First-principles data

Q: What does DD-r2SCANH with spin-orbit coupling give for NbLaO4 (space group #36)?
A: The offset of the lowest direct gap above the band gap computed with DD-r²SCANH is 0.18 eV.

Q: What does DD-r2SCANH with spin-orbit coupling give for Y3W2SbO12 (space group Pc)?
A: The offset of the lowest direct gap above the band gap computed with DD-r²SCANH is 0.09 eV.

Task: estimate the DD-r2SCANH with spin-orbit coupling result for Al2Ga3Zn5As5S5 (space group #25).
Answer: offset of the lowest direct gap above the band gap computed with DD-r²SCANH 0.00 eV

Task: estimate the DD-r2SCANH with spin-orbit coupling result for BeZnSi2N4 (space group #7).
Answer: offset of the lowest direct gap above the band gap computed with DD-r²SCANH 0.08 eV

Task: estimate the DD-r2SCANH with spin-orbit coupling result for SrCa4O5 (space group C2/m).
Answer: offset of the lowest direct gap above the band gap computed with DD-r²SCANH 0.32 eV

Task: estimate the DD-r2SCANH with spin-orbit coupling result for LiBaScS3 (space group Cmcm).
Answer: offset of the lowest direct gap above the band gap computed with DD-r²SCANH 0.26 eV

Task: estimate the DD-r2SCANH result for B2ONF (space group Cmcm).
Answer: offset of the lowest direct gap above the band gap computed with DD-r²SCANH 0.10 eV

Q: What does DD-r2SCANH with spin-orbit coupling give for As4SeS2 (space group #62)?
A: The offset of the lowest direct gap above the band gap computed with DD-r²SCANH is 0.07 eV.

Q: What does DD-r2SCANH with spin-orbit coupling give for monoclinic ScBiO3?
A: The offset of the lowest direct gap above the band gap computed with DD-r²SCANH is 0.16 eV.

Q: What does DD-r2SCANH with spin-orbit coupling give for TiBa3O5 (space group #130)?
A: The offset of the lowest direct gap above the band gap computed with DD-r²SCANH is 0.00 eV.

Task: estimate the DD-r2SCANH with spin-orbit coupling result for ordered Ga1.5Al0.5O3 (space group #148).
Answer: offset of the lowest direct gap above the band gap computed with DD-r²SCANH 0.13 eV

Q: What does DD-r2SCANH with spin-orbit coupling give for Re8KTe8Se8Cl31 (space group #1)?
A: The offset of the lowest direct gap above the band gap computed with DD-r²SCANH is 0.00 eV.

Q: What does DD-r2SCANH with spin-orbit coupling give for MoCaBa2O6 (space group #87)?
A: The offset of the lowest direct gap above the band gap computed with DD-r²SCANH is 0.02 eV.

Task: estimate the DD-r2SCANH result for Ca3B2N4 (space group #64).
Answer: offset of the lowest direct gap above the band gap computed with DD-r²SCANH 0.38 eV

Q: What does DD-r2SCANH with spin-orbit coupling give for Be4ZnSe5 (space group #4)?
A: The offset of the lowest direct gap above the band gap computed with DD-r²SCANH is 0.37 eV.

Task: estimate the DD-r2SCANH with spin-orbit coupling result for SnZnF6 (space group #148).
Answer: offset of the lowest direct gap above the band gap computed with DD-r²SCANH 0.00 eV

Q: What does DD-r2SCANH give for CaAl2C2 (space group P-3m1)?
A: The offset of the lowest direct gap above the band gap computed with DD-r²SCANH is 1.16 eV.

Task: estimate the DD-r2SCANH with spin-orbit coupling result for SnCs3Te3 (space group #15).
Answer: offset of the lowest direct gap above the band gap computed with DD-r²SCANH 0.00 eV

Q: What does DD-r2SCANH with spin-orbit coupling give for LaBa3H9 (space group #156)?
A: The offset of the lowest direct gap above the band gap computed with DD-r²SCANH is 0.05 eV.

Q: What does DD-r2SCANH with spin-orbit coupling give for Ge2Ta2O9 (space group #15)?
A: The offset of the lowest direct gap above the band gap computed with DD-r²SCANH is 0.34 eV.

Q: What does DD-r2SCANH give for C (space group #71)?
A: The offset of the lowest direct gap above the band gap computed with DD-r²SCANH is 0.20 eV.

Task: estimate the DD-r2SCANH with spin-orbit coupling result for BaHSi2B2O8F (space group #1).
Answer: offset of the lowest direct gap above the band gap computed with DD-r²SCANH 0.00 eV

Task: estimate the DD-r2SCANH result for Tb2PbI2 (space group #164) (remark: 4f levels left out).
Answer: offset of the lowest direct gap above the band gap computed with DD-r²SCANH 0.54 eV

Task: estimate the DD-r2SCANH with spin-orbit coupling result for Zr2ScNaS6 (space group #162).
Answer: offset of the lowest direct gap above the band gap computed with DD-r²SCANH 0.65 eV